DFT results

We ran HSE06 on r2SCAN geometries on an O atom (bonded to 2 In and 2 Zn; 2.70 Å from the defect) at interstitial H (charge +1; as a hydroxyl; nearest metals Zn at 2.5 Å, Zn at 2.6 Å, In at 2.6 Å, In at 2.6 Å and In at 2.8 Å) in amorphous In-Ga-Zn oxide (In:Ga:Zn = 5:1:6) (remark: such values missed their lab check; a learned potential made the glass) and found that its ¹⁷O quadrupolar coupling constant C_Q is 2.37 MHz.

When one Ar atom in amorphous carbon-doped silicon oxide (SiCOH) with a methyl/Si molar ratio of unity (represented by Si22C22O33H66) (most favorable site in one cell, center to nearest glass atom 2.87 Å before insertion, shortest contact after insertion 2.94 Å for Ar–H) is calculated with PBE0-D3(BJ) on r2SCAN+rVV10 geometries (remark: not checked against measurements; the glass is a bond-switching model), the binding energy of the dissolved species in the host (free gas as zero, negative if bound) is -0.20 eV.

When the gas-phase dissociative electron attachment e⁻ + TaF3(NH2) → TaF2(NH2)⁻ + F is calculated with B2GP-PLYP-D3(BJ)//ωB97X-D3(BJ) (remark: not checked against measurements), the thermochemical threshold Eth(0 K) is 5.16 eV.

When an isolated pair of neutral Ca and Sb atoms (lowest electronic state found, relative to the separate atoms) is calculated with scalar-relativistic r2SCAN (remark: not checked against measurements), the interaction energy at a separation of 1.2 Å is 80.16 eV, the interaction energy at a separation of 1.3 Å is 54.96 eV, the interaction energy at a separation of 1.4 Å is 37.24 eV, the interaction energy at a separation of 1.5 Å is 25.32 eV, the interaction energy at a separation of 1.6 Å is 17.28 eV and the interaction energy at a separation of 1.8 Å is 7.872 eV.

We ran PBE0-D3(BJ) on r2SCAN+rVV10 geometries on the reaction Si-O + H2O → Si-OH + H-O of one molecule with one Si-O bond in amorphous Si2N2O (at one 1.61 Å bond picked as typical, with the attacked Si bonded to 3 O and 1 N, and the leaving O to 2 Si at an angle of 122° to the bond) (remark: a learned potential made the glass; the attacked bond doesn't fully break) and found that its calculated Eg (Γ point, TS) is 5.94 eV and its calculated zone-centre energy gap of the cell at the product geometry is 5.99 eV.

We ran PBE0-D3(BJ) on the gas-phase reaction RuOF → RuO + F (remark: not checked against measurements; a ground state's spin is unsure; spin-orbit coupling is treated only roughly) and found that its reaction enthalpy at 298 K is 431.8 kJ mol⁻¹ and its ΔS_reaction (T = 298 K, P = 1 bar) is 116 J/(mol K).

We ran PBEsol ΔSCF on HSE06 geometries on an O atom (bonded to 1 Si at 1.65 Å and 2 Hf at 2.11 to 2.44 Å; 1.5 Å from the defect's centre; 0.3 Å into the monoclinic HfO2 from the interface) at an O vacancy (charge +2; 1.8 Å into the monoclinic HfO2 from the interface) in a stack of monoclinic HfO2(001) on amorphous SiO2 (remark: atoms' shifts narrowly missed their lab check; one small model of the interface; atoms move off their sites) and found that its shift in the oxygen 1s binding energy from its average in the interior of the monoclinic HfO2 in the structure without the defect is 1.57 eV, its O 1s ΔBE, initial-state part (ref. mean line inside defect-free m-HfO2) is 0.93 eV and its final-state contribution to the O 1s core-level shift relative to the average line inside defect-free monoclinic HfO2 is 0.64 eV.

We ran HSE on HfIrGe (Pnma) (structure optimized with r2SCAN, axes chosen so that c > a > b) and found that its areal ballistic conductance for transport normal to the (001) plane is 0.423 ×10¹⁵ S/m², its areal ballistic conductance for transport normal to the (100) plane is 0.340 ×10¹⁵ S/m², its areal ballistic conductance for transport normal to the (010) plane is 0.376 ×10¹⁵ S/m², its areal ballistic conductance for transport normal to the (110) plane is 0.358 ×10¹⁵ S/m², its areal ballistic conductance for transport normal to the (101) plane is 0.394 ×10¹⁵ S/m² and its areal ballistic conductance for transport normal to the (011) plane is 0.402 ×10¹⁵ S/m².

We ran r2SCAN+rVV10 on one H2O molecule on free-standing monolayer 1H-MoS2 with one S vacancy in the upper face (in its physisorption well on the upper side) and found that its height of its centre of mass above the sheet's mid-plane is 3.60 Å, its lateral offset d∥ of the centre of mass relative to the defect centre is 0.11 Å, its angle between the line from the molecule's O to the mean of its H and the normal that points away from the sheet is 120 degrees, its atoms-in-molecules (AIM) net charge of the molecule is -0.04 e, its shortest contact distance d_min from H in the molecule to Mo in the sheet is 3.19 Å and its longest O-H bond length in the molecule is 0.969 Å.

When V_O near the a-Al2O3/bixbyite-In2O3(001) interface (z = 1.9 Å into a-Al2O3 (z = 0 at interface 2), bonding neighbors: 3 Al) is calculated with HSE (remark: one site in one model; one charge is only metastable; a lower structure may be missing; this method missed its lab check), the thermodynamic charge transition level ε(+2/+1) above the valence-band maximum of bixbyite In2O3 is 5.08 eV, the transition level below conduction band of bixbyite In2O3 (+2/+1) is -2.48 eV, the +2/+1 CTL referenced to the VBM of amorphous Al2O3 is 4.70 eV, the energy from the +2/+1 transition level up to the amorphous Al2O3 CBM is 0.74 eV, the thermodynamic charge transition level ε(+2/0) above the valence-band maximum of bixbyite In2O3 is 4.45 eV and the transition level below conduction band of bixbyite In2O3 (+2/0) is -1.85 eV.

We ran transition-state theory on r2SCAN+rVV10 on bis(ethylcyclopentadienyl)ruthenium adsorbed on a full inhibitor layer of methanesulfonic acid (bound by MeSO3H + NH2* → CH3SO3* + NH3; 3.4 per nm²), less one molecule per cell, on a-Si3N4 with an areal density of 4.3 per nm² for NH2 and 4.3 per nm² for NH (cell footprint 1.16 nm²) (remark: not checked against measurements; one patch of a glass that a learned potential made; the slab has a lower form; with estimated vibrations) and found that its Arrhenius activation energy for molecular desorption (250 °C) is 0.77 eV, its log10 of the pre-exponential factor for molecular desorption in s⁻¹ at 250 °C is 18.2, its log10 of the molecular desorption rate constant in s⁻¹ at 150 °C is 9.0, its log10 of the molecular desorption rate constant in s⁻¹ at 250 °C is 10.8 and its log10 of the molecular desorption rate constant in s⁻¹ at 350 °C is 12.0.

When PF3 adsorbed on Ru/Si-terminated CsCl-type RuSi(110) is calculated with optB88-vdW//rev-vdW-DF2 (remark: the same calculation in rev-vdW-DF2 missed its lab check), the E_ads (negative if bound) is -1.53 eV and the ΔE_form with HF, PH3 and H2 gases as the energy reference is -3.07 eV.

We ran CCSD(T)//PBE0-D3(BJ) on the gas-phase reaction SiF2(CH3)2 → SiF2CH2 + CH4 (remark: the same calculation in ωB97M-V missed its lab check on main-group barriers) and found that its enthalpy of activation at 298 K for a single step is 391.5 kJ mol⁻¹.

When slip by 1/2[1-10] on (111) in GaP (F-43m) (in the shuffle set, under 2% tensile biaxial strain in the plane) is calculated with LDA on r2SCAN geometries (remark: not checked against measurements), the unstable SFE with out-of-plane relaxation only is 1474 mJ/m².

We ran LAK on r2SCAN geometries on an O vacancy holding one H (charge 0; as H on metal; the missing O was bonded to 3 Ga; nearest metals Ga at 1.5 Å, Ga at 2.0 Å, Ga at 2.7 Å, Zn at 2.8 Å and Zn at 3.4 Å) in Ga-Zn-O in the amorphous phase (Ga:Zn at. ratio 2:1) (remark: not checked against measurements; a learned potential made the glass; this form is never the stable one in HSE06) and found that its overall ESR hyperfine broadening from In, Ga and H nuclei (standard deviation σ) is 42.3 mT, its residual In, Ga and H hyperfine-induced ESR width without the dominant nucleus (SD of the full spectrum about its centre) is 3.8 mT and its spin delocalization (participation ratio, fraction of the ~170-atom cell) is 0.040.

When an interstitial F atom at the Σ9 (221)[1-10] symmetric tilt boundary of CsCl-structured RuAl (0.80 nm² per solute atom) is calculated with r²SCAN (remark: not checked against measurements), the Rice-Wang embrittlement energy per solute atom, signed negative for embrittlers and positive for cohesion enhancers, solute not redistributed after cleavage is -2.11 eV, the ΔW_sep (solute at its as-cleaved surface site) is -0.42 J/m² and the segregation energy to the free surface from an interstitial site in bulk RuAl, solute left where cleavage leaves it (negative if bound) is -4.79 eV.

When Mg at the Σ5 (210)[001] symmetric tilt grain boundary in bcc Mo (one solute atom per 0.89 nm²) is calculated with r²SCAN (remark: not checked against measurements), the surface segregation energy from a substitutional site in bulk Mo, solute at its most stable site on either fracture surface (negative if bound) is -2.25 eV.

When Re(CO)5Br(s) (molecular crystal, orthorhombic, sp. gr. Pnma, 4 f.u. per unit cell) is calculated with rev-vdW-DF2 (remark: this method missed its lab check on differences between like compounds; probably too high, as the crystal has no thermal expansion or disorder), the S_gas − S_solid at 298 K and 1 bar is 206 J/(mol K).

When the reaction Ru(tmm)(CO)3* + O* → Ru(CH2C(CH)CH2)(CO)3* + OH* on Ru(10-15) (tmm: trimethylenemethane) is calculated with harmonic transition-state theory on r2SCAN+rVV10//rev-vdW-DF2 (remark: the same calculation in rev-vdW-DF2 missed its lab check on barriers; a lower path, on which other bonds change too, may exist; only an estimate, as no saddle converged), the log10 of the forward rate coefficient in s⁻¹ per surface site at 200 °C, for unit coverages of the reactants is -3.2, the log10 of the forward rate coefficient in s⁻¹ per surface site at 300 °C, for unit coverages of the reactants is -0.3, the log10 of the forward rate coefficient in s⁻¹ per surface site at 400 °C, for unit coverages of the reactants is 1.7 and the base-10 logarithm of the per-site reverse rate constant in s⁻¹ at 300 °C and unit coverages is -3.5.

When a Ga atom (with a share of the trapped electrons; neighbours O at 1.87, 1.96 and 2.02 Å; nearest metal Ga at 2.63 Å; 1.26 Å from the defect) at an O vacancy (charge 0; the missing O was bonded to 2 Ga; nearest metals Ga at 1.3 Å, Ga at 1.6 Å, Ga at 3.0 Å, Ga at 3.5 Å and Ga at 3.7 Å) in amorphous Ga2O3 is calculated with r2SCAN ΔSCF (remark: not checked against measurements; a learned potential made the glass; includes a lasting rearrangement of the glass), the Ga 2p chemical shift in binding energy, referenced to the average of all Ga sites in the defect-free film is 0.07 eV.

When the elementary step H2O* → OH* + H* on β-Mo2N(001) (Mo/N termination) is calculated with harmonic transition-state theory on r2SCAN+rVV10//rev-vdW-DF2 (remark: the same calculation in rev-vdW-DF2 missed its lab check on barriers), the log₁₀ of the forward rate constant kf (s⁻¹) at 200 °C is 8.3, the log₁₀ of the forward rate constant kf (s⁻¹) at 300 °C is 9.1, the log₁₀ of the forward rate constant kf (s⁻¹) at 400 °C is 9.6, the base-10 logarithm of the per-site reverse rate constant in s⁻¹ at 300 °C and unit coverages is 2.7 and the log10 of the reactive sticking coefficient at 300 °C is 0.0.

When an isolated pair of neutral Si and Re atoms (lowest electronic state found, head-on collision, by centre-of-mass energy) is calculated with scalar-relativistic MP2 (remark: not checked against measurements; lacks spin-orbit coupling, which matters here), the r_min at 1 eV is 1.714 Å, the r_min at 3 eV is 1.649 Å, the r_min at 10 eV is 1.504 Å, the r_min at 30 eV is 1.300 Å and the r_min at 100 eV is 1.034 Å.

When the gas-phase reaction Ti(CH2Ph)(NMe2)3 → Ti(NMe2)3 + CH2Ph is calculated with a collision-limit estimate on CCSD(T)//PBE0-D3(BJ) (remark: not checked against measurements), the maximum possible log10 k∞ at 200 °C, k∞ in s⁻¹ is -8.5, the maximum possible log10 k∞ at 300 °C, k∞ in s⁻¹ is -3.5 and the maximum possible log10 k∞ at 400 °C, k∞ in s⁻¹ is 0.0.

We ran PBEsol + defect scattering theory on C(i) in YSi (Cmcm) (remark: not checked against measurements) and found that its average residual resistivity per at.% over crystal directions, dilute limit is 45.6 μΩ cm per at.%.